| Formula | Symmetry | Theory | Result |
|---|---|---|---|
| Fe1 Pt2 Zn1 | I4/mmm, no. 139 | r²SCAN | average QTAIM atomic volume of Fe 9.9 Å³; average QTAIM atomic volume of Pt 18.1 Å³; average QTAIM atomic volume of Zn 10.2 Å³ |
| As1 Ni1 O6 Rh1 | P$\bar{3}$1c, no. 163 | HSE | theoretical energy band gap 0.06 eV |
| Ir1 Sn2 Sr1 Zn1 | P4/nmm, no. 129 | r²SCAN | heat of formation -0.49 eV/atom |
| Au5 In1 Sb1 | P4/mmm, no. 123 | r²SCAN | elastic stiffness constant C$_{11}$ 119 GPa; elastic stiffness constant C$_{12}$ 99.3 GPa; elastic stiffness constant C$_{13}$ 98.6 GPa; elastic stiffness constant C$_{33}$ 130 GPa; elastic stiffness constant C$_{44}$ 19.4 GPa; elastic stiffness constant C$_{66}$ 21.1 GPa |